DFT results

According to r2SCAN+U, Cr5Mn3O16 (Cm, No. 8) has a net magnetization of 0.90 T and a spin polarisation P(EF) of 100 %.